Calculated properties

When tetragonal strontium thioaluminate in I422, No. 97 (+1.6% biaxial strain in the (110) plane) is calculated with HSE, the minimum optical phonon frequency ω_min at the Γ point (imaginary modes negative) is 59.59 cm-1.